Computed values

LAK on r2SCAN geometries run on InGaZnO₄ in the amorphous state, O atom (of a hydroxyl; neighbours In at 2.12 Å (which has 6 O), In at 2.12 Å (6 O); H at 0.963 Å; 0.96 Å from the defect) at an O vacancy holding two H (charge +2; as one H on metal and a hydroxyl; the missing O was bonded to 2 Ga and 1 Zn; nearest metals Ga at 1.8 Å, Ga at 1.9 Å, Zn at 2.5 Å, Zn at 3.9 Å and Ga at 3.9 Å) (remark: such values missed their lab check; a learned potential made the glass; the sign means little, as η is near 1) finished: ¹⁷O quadrupole coupling C_Q (eQV_zz/h) = -7.75 MHz, quadrupolar asymmetry = 0.77